Simulation summary

scalar-relativistic r²SCAN run on an isolated pair of neutral Ta and Pb atoms, lowest electronic state found, spin-unrestricted finished: expectation value of S² (1.6 Å apart) = 3.81, expectation value of S² (1.8 Å apart) = 1.19, expectation value of S² (2 Å apart) = 1.33, expectation value of S² (2.2 Å apart) = 1.32, expectation value of S² (2.4 Å apart) = 3.84
scalar-relativistic r²SCAN run on isolated neutral Os–Ir atom pair, most stable electronic state found within the spin-unrestricted approach finished: expectation value of S² (1.6 Å apart) = 0.76, expectation value of S² (1.8 Å apart) = 3.78, expectation value of S² (2 Å apart) = 8.81